Pb$_2$Nb$_2$O$_7$ (C2/m, No. 12) / r2SCAN meta-GGA / formation energy -2.3 eV atom⁻¹
SrPdP (P6$_3$/mmc, No. 194) / PBEsol+SOC / formation energy -1.0 eV atom⁻¹
Ca2ZrTiN4 (P4mm) / DFT (PBEsol) / formation energy -1.5 eV atom⁻¹
AgCa$_2$GaSe$_4$ (I$\bar{4}$2m, No. 121) / DFT (PBEsol) / formation energy -1.0 eV atom⁻¹
Ba$_3$Ca (Pmm2, No. 25) / r2SCAN meta-GGA / formation energy 0.0 eV atom⁻¹
TiAlSi (P$\bar{6}$2m, No. 189) / PET-OMAD-S (machine-learned potential) / formation energy -0.5 eV atom⁻¹
Zr2TiS3Se3 (P3m1) / rVV10 / formation energy -1.4 eV atom⁻¹
MoSiGe (P3$_2$12, No. 153) / optB88-vdW / formation energy -0.1 eV atom⁻¹
PtZnAg$_2$ (P4mm, No. 99) / r2SCAN meta-GGA / formation energy -0.2 eV atom⁻¹
Ag$_2$TiSe$_3$ (Imm2, No. 44) / r2SCAN meta-GGA / formation energy -0.6 eV atom⁻¹
LiGeAs (R-3m) / rVV10 / formation energy -0.3 eV atom⁻¹
CaMgZn$_2$Cd (I$\bar{4}$m2, No. 119) / SG4 / formation energy -0.2 eV atom⁻¹
BaAl$_2$Se$_2$Te$_2$ (Cccm, No. 66) / rev-vdW-DF2 (remark: doubtful: it includes the strain energy of another functional's geometry) / formation energy -1.1 eV atom⁻¹
Hg$_3$Mg$_5$S$_5$Se$_3$ (P3m1, No. 156) / DFT (PBEsol) / formation energy -0.9 eV atom⁻¹
Ge$_3$S$_2$Se$_4$ (P3m1, No. 156) / rVV10 / formation energy -0.1 eV atom⁻¹
MgZrIrCu (F$\bar{4}$3m, No. 216) / r2SCAN meta-GGA / formation energy -0.5 eV atom⁻¹
Y$_2$VIr$_3$ (R$\bar{3}$m, No. 166) / rMS-RPBEl (remark: doubtful: it includes the strain energy of another functional's geometry) / formation energy -0.8 eV atom⁻¹
PdSnS$_4$ (C2/m, No. 12) / RPA@r2SCAN / formation energy -0.5 eV atom⁻¹
VRe (Pm$\bar{3}$m, No. 221) / PET-OMAD-S (machine-learned potential) / formation energy -0.4 eV atom⁻¹
VMnIrNi (Pmmm, No. 47) / DFT-LDA (remark: doubtful: it includes the strain energy of another functional's geometry) / formation energy -0.2 eV atom⁻¹
WIr (I4$_1$/amd, No. 141) / DFT-LDA / formation energy -0.2 eV atom⁻¹
Na2TiF6 (P-31m) / AM05 (remark: doubtful: it includes the strain energy of another functional's geometry) / formation energy -3.1 eV atom⁻¹
MgIn$_2$Se$_4$ (magnesium indium selenide) (I$\bar{4}$, No. 82) / vdW-DF3-opt2 / formation energy -0.7 eV atom⁻¹
Sc$_4$GaC$_2$Sb (P$\bar{6}$m2, No. 187) / HSE06 hybrid DFT (remark: doubtful: it includes the strain energy of another functional's geometry) / formation energy -0.8 eV atom⁻¹